Calculated properties

Ca2MoInN in P4/mmm
functional: DFT-HSE06
remark: without LO-TO splitting
top optical phonon: 445 cm-1

NiRhAl2 in R3m
functional: DFT-r2SCAN
lowest optical phonon at the zone centre (negative if imaginary): 88.22 cm⁻¹

Y2BiO2 in I4/mmm, (100)-plane biaxial strain: -2.4%
functional: DFT-HSE06
remark: doubtful
energy relative to the unstrained cell: 8.535 meV/atom

Ga2Al2PBi3 in R3m
functional: MVS
density of states within about 0.2 eV of the Fermi level: 0.044 states/eV per atom